According to PBEsol, Ca4Se3Sn2Te3 [C2/m, monoclinic] (remark: doubtful: it relaxed to a cell whose proportions differ from the given one's by over 8%) has a speed of sound (longitudinal, polycrystalline) of 4.066 km s⁻¹, a polycrystalline transverse sound velocity of 2.318 km s⁻¹ and a Debye temperature (elastic) of 250.7 K. At the HSE12s level, Ge4SiSn [Imm2, orthorhombic] (under 4.5 GPa) shows a calculated Eg^dir of 0.692 eV.